DFT results

Co2SrAs2 in I4/mmm, no. 139 by vdW-DF-cx → DOS near EF (about ±0.2 eV) 0.719 states/eV per atom, spin polarization near EF 23.50 %, largest local spin magnetic moment μ_spin 0.454 μB
Cs4NF in C2/m, (010) surface, 6.8 Å film by WC → DOS near EF (about ±0.2 eV) 0.849 states/eV per atom
fcc Al, (311) face, film 3.6 angstroms in thickness by r2SCAN+D3(BJ) → DOS near EF (about ±0.2 eV) 0.601 states/eV per atom
Sn4Pt in Ccce, no. 68 by LDA → DOS near EF (about ±0.2 eV) 0.310 states/eV per atom
TiGeSi in C2/c, no. 15, (001) face, film 10.7 angstroms in thickness by PBEsol → DOS near EF (about ±0.2 eV) 0.623 states/eV per atom
TiZrC2 in Pmmn, no. 59, (010) face, film 6.8 angstroms in thickness by PBE → DOS near EF (about ±0.2 eV) 0.184 states/eV per atom
TiPtSi2 in Pmn21, (100) surface, 8.1 Å film by RPBE+SOC → DOS near EF (about ±0.2 eV) 0.492 states/eV per atom
NbTiGe2 in Cmmm, no. 65, (010) face, film 4.7 angstroms in thickness by PBEsol → DOS near EF (about ±0.2 eV) 0.683 states/eV per atom
Ru, thin film exposing the (001) face, approximately 10 Å thick, with Co on the outermost Ru sites by PBE → DOS near EF (about ±0.2 eV) 1.674 states/eV per atom, spin polarization near EF -17.42 %, largest local spin magnetic moment μ_spin 1.631 μB
B20 AlPt in P213, no. 198, (001) face, film 4.9 angstroms in thickness by r2SCAN → DOS near EF (about ±0.2 eV) 0.367 states/eV per atom
Ag in Fm-3m, no. 225, (111) face, film 14.0 angstroms in thickness by rev-vdW-DF2 → DOS near EF (about ±0.2 eV) 0.279 states/eV per atom
Cu3Au-type InSc3, (111) face, film 5.2 angstroms in thickness by LDA → DOS near EF (about ±0.2 eV) 1.779 states/eV per atom